When CoI2 (P-3m1) is measured, the density is 5.6 g/cm³ and the cohesive energy is 2.52 eV per atom (heats of formation).
Task: estimate the r2SCAN+rVV10 result for CoI2 (Pmc21).
Answer: calculated density 4.94 g/cm^3, energy relative to the most stable decomposition products 6 meV atom⁻¹ and atomisation energy per atom 2.88 eV atom⁻¹

Task: estimate the DFT-r2SCAN result for CaFe2Se4 (I422).
Answer: total magnetic moment per atom 0.0 μB/atom